Simulation summary

| Compound | Symmetry | Method | Minimum nearest-neighbour distance for Sb [Å] |
|---|---|---|---|
| monoclinic Sb₂SeTe₂ | C2/m, No. 12 | PBE+D3(BJ) | 2.675 |